Computed values

Crystal & Symmetry & Theory & Volume [Å³/atom] \\
\hline
Cd$_{5}$SSe$_{2}$Te$_{2}$ & R3m & r2SCAN & 24 \\